Simulation summary

Compound, Symmetry, System, Theory, Result
Li4NCl, R-3m, -, GGA-PBE, mean electron mass 0.40 electron masses
InAlAsSb, "P3m1, No. 156", -, PET-OMat-S+D3(BJ) (machine-learned potential), lowest optical phonon at the zone centre (negative if imaginary) 34.40 cm⁻¹
InAl2BN4, "Pm, No. 6", -, GGA-PBE, mean electron mass 0.28 electron masses
LiOH, "P4/nmm, No. 129", -2.4% uniaxial strain parallel to [110], PBEsol+D3(BJ)-ATM, static permittivity 8.6